Calculated properties

[ωB97X-D3(BJ)] gaseous V(NtBu)F3⁻, doublet, anion of: (tert-butylimido)trifluorovanadium: θ_max(F–V–N) = 118 degrees